First-principles data

compound  symmetry  theory  remark  energy of mixing from CaS and CaSe in the Fm-3m structure [meV/atom]
tetragonal Ca<sub>2</sub>SeS  No. 123  rSCAN  doubtful: it includes the strain energy of another functional's geometry  16.61